compound & symmetry & system & method & remark & result \\
\hline
a-In-Ga-O (cation ratio In:Ga = 3:1) & - & O atom (bonded to 3 In; 3.62 Å from the defect) at interstitial H (charge +1; as a hydroxyl; nearest metals In at 2.8 Å, Ga at 2.9 Å, In at 2.9 Å, In at 3.1 Å and In at 3.1 Å) & HSE06 on r²SCAN geometries & such values missed their lab check; a learned potential made the glass; includes a lasting rearrangement of the glass & nuclear quadrupole coupling constant C_Q of ¹⁷O 5.24 MHz \\
bare Ru(0001) & - & reaction Hf(NMe2)4 → Hf(NMe2)3* + NMe2* (Hf(NMe2)4 = tetrakis(dimethylamido)hafnium) at a full inhibitor layer of trimethylamine (bound by NMe3 → C3H8N* + ½ H2; 3.2 per nm²), less one molecule per cell,, 1.57 nm² cell, gas at 10 Pa & transition-state theory on rev-vdW-DF2//r²SCAN+rVV10 & not checked against measurements; from a constrained structure, not a true saddle; the inhibitors move aside, over an unknown barrier; with estimated vibrations & log10(k/s⁻¹) from the adsorbed state at 250 °C 1.9 \\
gaseous BFBr2 & - & name: dibromofluoroborane & binary-encounter-Bethe (BEB) theory on Hartree-Fock orbitals with an ωB97M-V threshold & not checked against measurements & total electron impact ionisation cross-section at 12 eV 0.149 Å²; total electron impact ionisation cross-section at 15 eV 1.39 Å²; total electron impact ionisation cross-section at 20 eV 3.63 Å²; total electron impact ionisation cross-section at 30 eV 6.71 Å²; total electron impact ionisation cross-section at 50 eV 9.18 Å²; total electron impact ionisation cross-section at 70 eV 9.65 Å² \\
Si(100)-(2×1), with one Cl on each dimer atom & - & reaction Ge2H6 → GeH2(GeH3)* + H* (opening one of the surface's Si-Si bonds), 1.18 nm² cell, gas at 10 Pa & transition-state theory on HSE06-D3(BJ)//r²SCAN+rVV10 & r2SCAN+rVV10 missed its lab check on sticking probabilities; a lower path may exist; with estimated vibrations & log10(k/s⁻¹) from the adsorbed state at 250 °C -8.5 \\
amorphous Ga2O3 & - & O atom (bonded to 3 Ga; 3.30 Å from the defect) at an O vacancy holding one H (charge -1; as H on metal; the missing O was bonded to 3 Ga; nearest metals Ga at 1.3 Å, Ga at 1.6 Å, Ga at 2.6 Å, Ga at 3.5 Å and Ga at 3.5 Å) & DFT-r2SCAN & such values missed their lab check; a learned potential made the glass; metals trap two of the electrons, and in HSE06 such forms are almost never as stable as charge +1 & nuclear quadrupole coupling constant C_Q of ¹⁷O 5.73 MHz; quadrupolar asymmetry 0.55 \\
Cu2O(100) with a bridging OH density of 5.6 nm⁻², as a model of the native oxide on Cu & - & reaction O-H* + HfCp(OMe)3 → O-Hf(C5H5)(OMe)2* + MeOH (HfCp(OMe)3 = (cyclopentadienyl)trimethoxohafnium), 1.43 nm² cell & r²SCAN+rVV10 & - & Hf-O distance of the bond formed in the reaction, in the product geometry 1.95 Å \\
ZrO2 & P42/nmc & As on Zr's site, with the pure elements as reservoirs & DFT-HSE06 & a hybrid suits this metal reservoir poorly; not checked against measurements & ΔHf (EF = E_VBM + Eg/2) 7.59 eV; defect charge state q (EF at midgap) 1 e; defect formation energy at the valence band maximum (q = +1) 4.72 eV; defect formation energy at the valence band maximum (q = -1) 11.56 eV \\
adsorbed MoF6 on clean TiN(100) & - & coverage 0.86 per nm², intact & r²SCAN+rVV10 & - & shortest bond from adsorbate Mo to surface N 2.11 Å; shortest bond from adsorbate F to surface Ti 1.99 Å; largest Mo-F bond length change upon adsorption 0.279 Å \\
Si0.5Ge0.5(100)-(2×1) with one H per dimer atom, after substituting I for 6.5 H per nm² & - & 1.23 nm² cell & r²SCAN+rVV10 & from a provisional projection; one random arrangement of the alloy & mean ICOHP of the intact back bonds to Ge, Si before the modification (surface Ge bonded to 1 I of the added atoms) -5.16 eV; mean ICOHP of the intact back bonds to Ge, Si after the modification (surface Ge bonded to 1 I of the added atoms) -4.92 eV \\
Al3Ta & I4/mmm & Ta on Al's site, the 4d Al site, D022 structure & LAK + defect scattering theory & not checked against measurements; only the initial slope, as a whole at.% may add far less; may not be converged with the cell's size; spin-orbit coupling would change it & Tr(Δρ0)/(3c) (c → 0) 78.9 μΩ cm per at.% \\
IrHF5(ads) → IrF5(ads) + H(ads) on the Ir(111) surface & - & - & optB88-vdW//rev-vdW-DF2 & the same calculation in rev-vdW-DF2 missed its lab check & intrinsic activation energy of the surface step, from the adsorbed reactant 0.11 eV \\
vacancy-compensated Nd-doped HfO2 (monoclinic, P21/c) with 6.25% Nd on cation sites and 1.56% vacancies on O sites & - & clamped to the polar phase's (001) plane at -2% biaxial strain, in its own lowest orientation, one quasi-random Hf30Nd2O63 cell & r²SCAN+rVV10 & not checked against measurements & shortest edge length of the pseudo-cubic unit cell 4.940 Å; pseudocubic lattice parameter bpc, with apc ≤ bpc ≤ cpc 5.153 Å; longest edge of the pseudocubic cell 5.341 Å \\
one lithium atom on free-standing monolayer 1H-WSe2 with one tungsten vacancy & - & where it lands from above, in a periodic sheet of 80 atoms & r²SCAN+rVV10 & - & highest occupied level relative to vacuum on the atom side -4.81 eV; lowest unoccupied eigenvalue aligned to the electrostatic vacuum potential on the atom's side -4.43 eV \\
AlEt3 adsorbed on bare rutile SnO2(110) & - & coverage 0.78 per nm², intact & r²SCAN+rVV10 & not checked against measurements; the gap nearly closes, so it's sensitive to the cell and method; depends on the slab's thickness; counts from the monomer, though the vapour can be largely dimers; at best metastable, as a reacted form is lower in r2SCAN+rVV10 & E_slab+ads − E_slab − E_ads,free -2.46 eV \\
TMI on a clean W(110) surface & - & coverage 0.88 per nm², reacted: split into InCH3 (on W) and 2 × CH3 (on W), 2 In-C bonds opened & r²SCAN+rVV10 & - & shortest bond from adsorbate In to surface W 2.79 Å; shortest bond from adsorbate C to surface W 2.27 Å; shortest bond from adsorbate H to surface W 2.21 Å \\
bare NiSi(010), in the setting Pnma, whose b is the shortest axis & - & O atom (in C5CrO5; bonded to C; one of 4 alike) of reacted Cr(CO)6 (split into C5CrO5 (on Ni and Si) and CO (on Ni)), coverage 0.89 per nm² & r²SCAN ΔSCF on r²SCAN+rVV10 geometries & not checked against measurements; the thin slab distorts; the surface is metastable, as it has a lower form; other products may be lower & BE(O 1s) + Φ(adsorbate-free surface) − BE(O 1s, O bonded to C in Cr(CO)6 gas) -2.67 eV; initial-state component of the O 1s binding energy shift with respect to O bound to C in gaseous Cr(CO)6, vacuum-referenced by adding the adsorbate-free surface's work function -0.42 eV; O 1s final-state shift (screening part only) vs. C-bonded O in Cr(CO)6(g), after adding the adsorbate-free surface work function -2.25 eV \\
gaseous SnFBr & - & name: bromofluorotin & ωB97M-V//ωB97X-D3(BJ) & - & Sn 5p character of the excess-electron orbital in the relaxed anion 89 %; Br 4p character of the excess-electron orbital in the relaxed anion 5 %; root-mean-square radius of the excess electron's orbital at the optimized anion geometry 2.1 Å \\
m-HfO2(-111), clean before modification, with 6.9 O nm⁻² converted to 2 Cl each & - & reaction O(surface) + 2 HCl(g) → 2 Cl(surface) + H2O(g), 1.31 nm² cell & r²SCAN+rVV10 & not checked against measurements; a rebuilt layer, which a real surface needn't reach & integral reaction energy at this coverage, averaged from zero coverage -0.80 eV; mean reaction energy between 5.3 nm⁻² and this coverage 0.29 eV \\
beta-Si3N4 & - & Re_Si defect, net spin 0 μB at charge -1 and 1 μB at charge -2, in a metastable form at charge -2 & DD-r²SCAN & one charge is never the lowest (negative U); such values missed their lab check & Eem for electron capture at q = -1 (vertical, if radiative) 0.56 eV; optical ionization energy (vertical) for electron detrapping from charge -2 2.42 eV; vertical emission energy for radiative capture of a hole by the defect in charge state -2 4.54 eV; vertical hole photoionization energy of the defect in charge state -1 6.39 eV \\
polar orthorhombic (Pca21) ZrO2 with Sc on 6.25% of the cation sites and compensating vacancies on 1.56% of the O sites & - & (111) film at +2% biaxial strain, one quasi-random Zr30Sc2O63 cell, single domain, axis 1 the long one and 3 along the polarization as counted from fluorite & r²SCAN+rVV10 & not checked against measurements & stiffness tensor element c11 293 GPa; stiffness tensor element c22 365 GPa; stiffness tensor element c33 372 GPa; stiffness tensor element c23 115 GPa; stiffness tensor element c13 80 GPa; stiffness tensor element c12 107 GPa \\
α-cristobalite SiO2(101) with 4.9 Q3 silanols per nm² & - & etch step (*O)2SiF2 + HF(g) + H2O(g) → (*O)SiF3 + *OH + H2O(g) (HF breaking the Si-O back bond, with H2O as the proton's relay; once the site has reacted with 1 HF), 1.63 nm² cell & ωB97M-V//r²SCAN+rVV10 & not checked against measurements & coadsorption energy of the two molecules before reaction (negative = bound) -1.14 eV; net reaction energy including product desorption, relative to the separated reactants -0.33 eV; most favorable ΔEr among the sites examined, with reactants and products both at infinite separation -0.43 eV; ΔE_rxn (separated reactants → adsorbed products, before desorption) -0.93 eV; E_des of the gaseous product 0.60 eV \\
gas-phase reaction RuHBr2 → RuBr + HBr & - & - & PBE0-D3(BJ) & not checked against measurements; the saddle lies below the separated products & single-step enthalpy barrier at 298 K 142.2 kJ/mol; entropy change from reactants to transition state at 298 K and 1 bar, one step 9 J/(mol K) \\
Ru2Si (ruthenium silicide) & Pnma & r2SCAN structure, axes b < a < c & r²SCAN+SOC + Boltzmann transport with a constant relaxation time & the same calculation in r2SCAN missed its lab check on Hall coefficients for a constant mean free path; a component's sign depends on the scattering that is assumed & ordinary RH at 295 K (H ∥ a, low-field limit, negative if electron-like) 3.64 ×10⁻¹⁰ m³/C; ordinary low-field Hall coefficient RH for B ∥ b at 295 K (negative for electrons) 0.994 ×10⁻¹⁰ m³/C; ordinary weak-field Hall coefficient at 295 K with the field along the c axis (negative for electron-like carriers) 0.543 ×10⁻¹⁰ m³/C; low-field ordinary Hall constant at 295 K, averaged over field directions (positive if hole-like) 1.73 ×10⁻¹⁰ m³/C \\
the first transition state in the aqueous cleavage of the Ge-Si bond of Ge(SiH3)(OH)2-SiH3 (a cluster model of SiGe) by HF2⁻ & - & 1 further explicit water, etchant at 1 mol/L, associative path; at this point: Ge-F forms & ωB97M-V/SMD//B3LYP-D4 & - & Wiberg index of the scissile Ge–Si bond to the leaving group 0.93; q_IAO(central Ge) 0.86 e; intrinsic atomic orbital (IAO) charge of the departing silicon 0.41 e; bond order (Wiberg) of the nascent Ge–F bond 0.09 \\